compound	system	functional	remark	lg θ_eq for molecular adsorption at 250 °C, with no reactions considered
amorphous SiO2 with 4.1 OH per nm²	trimethylaluminium adsorbed on a full inhibitor layer of (dimethylamino)trimethylsilane (bound by SiMe3(NMe2) + H* → SiC3H9* + C2H7N; 2.8 per nm²), 1.45 nm² cell, gas at 10 Pa	transition-state theory on HSE06-D3(BJ)//r2SCAN+rVV10	not checked against measurements; one patch of a glass that a learned potential made; the slab has a lower form; with estimated vibrations	-6.6
clean W(110)	(cyclopentadienyl)tris(dimethylamido)hafnium adsorbed on a full inhibitor layer of C6H6 (bound by C6H6 → C6H5* + ½ H2; 2.7 per nm²), 1.48 nm² cell, gas at 10 Pa	transition-state theory on optB88-vdW//r2SCAN+rVV10	not checked against measurements; with estimated vibrations	-6.0
pristine TiN(100)	acetone adsorbed, 1.16 nm² cell, gas at 10 Pa	transition-state theory on optB88-vdW//r2SCAN+rVV10	not checked against measurements	-3.8
clean Mo(110)	Mo(C6H6)2 adsorbed on a full inhibitor layer of aniline (bound by aniline → C6H6N* + ½ H2; 2.6 per nm²), 1.54 nm² cell, gas at 10 Pa	transition-state theory on optB88-vdW//r2SCAN+rVV10	not checked against measurements; a structure isn't fully relaxed; with estimated vibrations	-6.5